Simulation summary

Crystal	Theory	Remark	Result
F adatom (on Se face) on free-standing Janus 2H-MoSSe monolayer	rev-vdW-DF2	-	charge state with the lowest formation energy at midgap EF -1 e
W on Se's site beside a vacancy of Se in the same plane in free-standing monolayer 2H-WSe2	HSE	-	charge state with the lowest formation energy at midgap EF 0.00 e; most positive stable charge state 1 e; q_min (stable charge states) -1 e
hydrogen on the nitrogen site in freestanding monolayer h-BN	rev-vdW-DF2	-	charge state with the lowest formation energy at midgap EF 0.00 e
Br-for-P substitution in suspended monolayer black phosphorus	rev-vdW-DF2	-	charge state with the lowest formation energy at midgap EF 0.00 e
bismuth adatom on a single layer of GaS in vacuum, with no substrate	HSE	a charge is only barely stable	charge state with the lowest formation energy at midgap EF 0.00 e; most positive stable charge state 1 e; q_min (stable charge states) -1 e
gold adatom defect on an unsupported β-phase antimonene monolayer	r2SCAN+rVV10	-	charge state with the lowest formation energy at midgap EF 0.00 e
Zr_W–V_S complex in free-standing monolayer 2H-WS2	rev-vdW-DF2	-	charge state with the lowest formation energy at midgap EF -1 e
an adatom of Fe on free-standing monolayer 2H-MoS2	HSE	-	charge state with the lowest formation energy at midgap EF 1 e; most positive stable charge state 1 e; q_min (stable charge states) 0.00 e